crystal  case  theory  remark  Cl 2p3/2 binding energy shift relative to Cl bonded to W in gas-phase WOCl4 (work function of the adsorbate-free surface added) [eV]
bare Rh(111) slab  Cl atom (bonded to W, and to 2 Rh of the surface; Cl-W 2.59 Å, Cl-surface Rh 2.49 to 2.52 Å) of intact adsorbed WOCl4, adsorption density 1.01 nm⁻²  RPBE ΔSCF on r2SCAN+rVV10 geometries  not checked against measurements; partly dissociated, with a bond stretched by over 18%; at best metastable, as a reacted form is lower  -2.13